Computed values

orthorhombic SrLi$_{2}$SiTe$_{4}$ (space group I222) by r2SCAN => calculated smallest direct gap 0.967 eV
Ga3AlPAs3 (space group Pmm2), +1% biaxial strain in the (001) plane by HSE06 => calculated smallest direct gap 1.828 eV
Rb2AgRhF6 (space group Fm-3m) by rev-vdW-DF2 => calculated smallest direct gap 1.339 eV
ThLi<sub>2</sub>K<sub>2</sub>O<sub>4</sub> (space group C2/m), (001)-plane biaxial strain: -1.5% by HSE06 => calculated smallest direct gap 4.749 eV